Calculated properties

When BiYLaTe (R3m) is calculated with PET-MAD-S 1.6 (machine-learned potential), the stiffness matrix element C44 is 37.92 GPa, the Poisson's ratio ν_H in the Hill approximation is 0.301, the polycrystalline longitudinal elastic wave velocity v_l is 3.321 km/s, the speed of sound (shear waves, polycrystal) is 1.771 km/s and the Debye temperature derived from elastic moduli is 183.7 K.
When Sn₂InAg₁₂ (I4/m) is calculated with PET-OMat-S (machine-learned potential), the stiffness matrix element C44 is 32.37 GPa, the highest Γ-point phonon frequency of the simulation cell is 132.1 cm-1, the mixing energy relative to Ag₄In and Ag₄Sn in the I4/m structure is 2.028 meV atom⁻¹, the Poisson's ratio ν_H in the Hill approximation is 0.405, the polycrystalline longitudinal elastic wave velocity v_l is 3.238 km/s and the speed of sound (shear waves, polycrystal) is 1.295 km/s.
We ran MACE-MPA-0 (machine-learned potential) on GaZr₂ (I4/mcm) and found that its stiffness matrix element C44 is 57.66 GPa, its Poisson's ratio ν_H in the Hill approximation is 0.307, its polycrystalline longitudinal elastic wave velocity v_l is 4.544 km/s, its speed of sound (shear waves, polycrystal) is 2.398 km/s and its Debye temperature derived from elastic moduli is 292.4 K.
We ran DFT-PBEsol on Al₂Ga₂NP₃ (R3m) and found that its stiffness matrix element C44 is 46.35 GPa, its Poisson's ratio ν_H in the Hill approximation is 0.285, its Vickers hardness H_V from an empirical formula is 7.435 GPa, its polycrystalline longitudinal elastic wave velocity v_l is 6.799 km/s, its speed of sound (shear waves, polycrystal) is 3.728 km/s and its Debye temperature derived from elastic moduli is 475.7 K.
When Cu₇Ag₂ (I4/mmm) is calculated with MACE-MPA-0 (machine-learned potential), the stiffness matrix element C44 is 62.39 GPa, the Poisson's ratio ν_H in the Hill approximation is 0.361, the polycrystalline longitudinal elastic wave velocity v_l is 4.223 km/s, the speed of sound (shear waves, polycrystal) is 1.971 km/s and the Debye temperature derived from elastic moduli is 278.1 K.
When ZnAuTi₄ (P4/mmm) is calculated with PET-OMat-S (machine-learned potential), the stiffness matrix element C44 is 88.79 GPa, the Poisson's ratio ν_H in the Hill approximation is 0.298, the polycrystalline longitudinal elastic wave velocity v_l is 4.968 km/s, the speed of sound (shear waves, polycrystal) is 2.664 km/s and the Debye temperature derived from elastic moduli is 346.2 K.
When B₅N₄P (I4̄) is calculated with PET-OMAD-S (machine-learned potential), the stiffness matrix element C44 is 333.8 GPa, the Poisson's ratio ν_H in the Hill approximation is 0.136, the Vickers hardness H_V from an empirical formula is 42.28 GPa, the polycrystalline longitudinal elastic wave velocity v_l is 14.04 km/s, the speed of sound (shear waves, polycrystal) is 9.118 km/s and the Debye temperature derived from elastic moduli is 1560 K.
When Cu₄Ag₃ (I4/mmm) is calculated with EAM (force field), the stiffness matrix element C44 is 61.10 GPa, the Poisson's ratio ν_H in the Hill approximation is 0.373, the polycrystalline longitudinal elastic wave velocity v_l is 4.226 km/s, the speed of sound (shear waves, polycrystal) is 1.899 km/s and the Debye temperature derived from elastic moduli is 264.4 K.
We ran MACE-MPA-0 (machine-learned potential) on Ga₃Mn₂ (P4/m) and found that its stiffness matrix element C44 is 53.68 GPa, its Poisson's ratio ν_H in the Hill approximation is 0.301, its polycrystalline longitudinal elastic wave velocity v_l is 4.430 km/s, its speed of sound (shear waves, polycrystal) is 2.363 km/s and its Debye temperature derived from elastic moduli is 323.8 K.
When MgZn2Al2 (I4/mmm) is calculated with PET-MAD-S 1.6 (machine-learned potential), the stiffness matrix element C44 is 29.72 GPa and the Poisson's ratio ν_H in the Hill approximation is 0.335.
We ran MACE-MPA-0 (machine-learned potential) on CoFe₇ (I4/mmm) and found that its stiffness matrix element C44 is 133.1 GPa, its Poisson's ratio ν_H in the Hill approximation is 0.293, its polycrystalline longitudinal elastic wave velocity v_l is 6.656 km/s, its speed of sound (shear waves, polycrystal) is 3.603 km/s and its Debye temperature derived from elastic moduli is 525.3 K.
We ran DFT-r2SCAN on SnMgCs₂S₄ (I4̄2m) and found that its stiffness matrix element C44 is 9.79 GPa, its Poisson's ratio ν_H in the Hill approximation is 0.270, its polycrystalline longitudinal elastic wave velocity v_l is 3.366 km/s, its speed of sound (shear waves, polycrystal) is 1.891 km/s and its Debye temperature derived from elastic moduli is 201.1 K.